DFT results

Ge3SnS3Te in Amm2 by r2SCAN => density 4.836 g cm⁻³, mean NN distance 2.597 Å, a-axis length 3.857 Å, lattice constant b 11.46 Å, c-axis lattice parameter 8.708 Å, average distance from the Ge site to its 6 nearest neighbors 2.897 Å
K₂HfTaO₆ in P4/mmm, P4/mmm atomic arrangement with 33% mixed pairs by r2SCAN => density 6.587 g cm⁻³, mean NN distance 2.179 Å